rev-vdW-DF2//r2SCAN+rVV10 run on amorphous SiO2 after drying, with exposed, strained Si and a free OH coverage of 1.4 per nm², reaction SiHCl3 → SiCl3* + H*, 1.45 nm² supercell (remark: r2SCAN+rVV10 missed its lab check on barriers; one patch of a glass that a learned potential made; the slab has a lower form) finished: Ea from the adsorbed state = 0.68 eV, saddle-point energy relative to the isolated reactants = 0.17 eV
scalar-relativistic PBE0 run on isolated B⁰–Cl⁰ atom pair, lowest state found, referenced to the free atoms (remark: not checked against measurements) finished: V(r = 0.3 Å) = 922.3 eV, V(r = 0.35 Å) = 641.5 eV, V(r = 0.4 Å) = 458.0 eV, V(r = 0.45 Å) = 335.9 eV, V(r = 0.5 Å) = 253.3 eV, V(r = 0.6 Å) = 155.5 eV
HSE06 on r2SCAN geometries run on amorphous InGaZnO4 of low density (5.24 g/cm³), O atom (bonded to 2 In and 1 Ga at 1.79 to 2.12 Å), defect-free, quenched sample 3 (remark: such values missed their lab check; a learned potential made the glass) finished: oxygen-17 quadrupolar coupling C_Q = 5.35 MHz
HSE06 on r2SCAN geometries run on amorphous mixed oxide of indium, gallium and zinc in the atomic proportions 4:2:3, O atom (bonded to 2 In and 2 Zn at 1.92 to 2.35 Å), pristine, quenched model 4 (remark: such values missed their lab check; a learned potential made the glass) finished: oxygen-17 quadrupolar coupling C_Q = 4.75 MHz
scalar-relativistic CCSD(T) run on isolated Sc⁰–Cu⁰ atom pair, spin-polarized (unrestricted), lowest state found (remark: unlike r2SCAN's) finished: 2M_S at R = 1.8 Å = 0.00, 2M_S at R = 2 Å = 0.00, 2M_S at R = 2.2 Å = 0.00
PBEsol (partly with r2SCAN force constants) + T-matrix and Boltzmann transport run on 4H-SiC (P63mc), Mn on Si's site, 4H polytype, quasi-cubic (k) Si site, charge -2, 5 unpaired electrons, no free-carrier scattering, 1e20 defects/cm³, averaged over directions (remark: the same calculation in r2SCAN missed its lab check on dopants that give free carriers; the defect's scattering is probably a little low; leaves out scattering by the defect's spin or reorientation) finished: relative reduction in κph (300 K) = 53 %, increase in inverse thermal conductivity at 300 K = 2.7 m K/kW
r2SCAN+rVV10 run on clean (100) facet of the cubic polymorph of TaN (distorted structure), surface Ta atom (bonded to 5 N, and to Si of the adsorbate; 0.6 Å below the adsorbate-free surface's top heavy atom) beside reacted SiHCl3 (split into Cl2HSi (on Ta) and Cl (on Ta)), 0.65 nm⁻² coverage (remark: the thin slab distorts; the surface is metastable, as it has a lower form; other products may be lower) finished: d_min(Ta–N) = 2.19 Å, max. Ta-N bond distance = 2.30 Å, length of the Ta-Si bond to the adsorbed species = 2.60 Å
rev-vdW-DF2 run on SiHCl2 adsorbate on Mo5Si3(110), Si-terminated finished: shortest Si–Mo bond length between adsorbate and surface = 2.43 Å, shortest H–Mo bond length between adsorbate and surface = 1.82 Å, intra-adsorbate Cl–Si bond length = 2.09 Å, intra-adsorbate Si–H bond length = 1.65 Å
r2SCAN-D4/SMD//B3LYP-D4 run on aqueous-phase oxidation of SiF3-SnH3 (a cluster representing SiGeSn) at the Si-Sn bond by the HO2⁻ ion, 3 additional explicit water molecules, 1 M etchant, stepwise oxidation (remark: this method missed its lab check) finished: Gibbs energy of the fourth intermediate relative to the separated reactants (with the bond broken and a new group on the center, 25 °C) = -60.5 kJ/mol, ΔG(TS5) vs. separated reactants (H transfer, 25 °C) = -52.9 kJ mol⁻¹, Gibbs energy of the fifth intermediate relative to the separated reactants (with the bond broken and a new group on the center, 25 °C) = -61.4 kJ/mol, Gibbs energy of the sixth transition state relative to the separated reactants (Si-Sn forms, 25 °C) = -33.4 kJ/mol, INT6 adduct free energy at 25 °C referenced to infinitely separated reactants = -50.7 kJ mol⁻¹, Gibbs energy of the seventh transition state relative to the separated reactants (Si-O breaks, 25 °C) = -47.2 kJ/mol
optB88-vdW//r2SCAN+rVV10 run on amorphous HfO2 with 6.7 OH per nm², reaction O-H* + HfCl4 → O-HfCl3* + HCl at a full inhibitor layer of trimethoxy(propyl)silane (bound by Si(nPr)(OMe)3 + H* → SiC5H13O2* + CH4O; 2.5 per nm²), less one molecule per cell,, 1.19 nm² cell (remark: not checked against measurements; one patch of a glass that a learned potential made) finished: saddle-point energy relative to the isolated reactants = -1.02 eV, Ea from the adsorbed state = 0.78 eV, transition-state energy difference between the inhibited and uninhibited surfaces (inhibited − uninhibited, each at its best site) = 0.48 eV, ΔE_rxn (separated reactants → adsorbed products) = -1.51 eV, ΔE_rxn (separated reactants → separated products) = -1.04 eV
HSE06 on r2SCAN+rVV10 geometries run on B-doped wurtzite GaN with B on 16.7% of cation sites, stress-free, single Ga40B8N48 special quasirandom structure, lowest-barrier path found without constraints for polarization reversal in 48 formula units finished: calculated band gap Eg (at the transition state) = 3.33 eV
rev-vdW-DF2 run on SiF overlayer on C54 TiSi2(131) (mixed Si/Ti termination, a < b < c), surface cell area 1.11 nm² (remark: not checked against measurements) finished: adlayer formation energy per adsorbate at 14.5 nm⁻², from HF(g), SiH4(g) and H2(g) = -1.15 eV, adlayer formation energy per adsorbate at 16.3 nm⁻², from HF(g), SiH4(g) and H2(g) = -0.92 eV